Calculated properties

compound	symmetry	case	functional	remark	result
ordered Pt3Sb0.5As0.5	P4/nmm	2/2 superlattice	GGA-PBE	-	density of states within about 0.4 eV of the Fermi energy 0.471 states/eV per atom
ordered GaSe0.5S0.5	-	sheet, bilayer, parallel stacking, Se over Ga	PBE+D3(BJ)	doubtful	CBM depth below vacuum 4.30 eV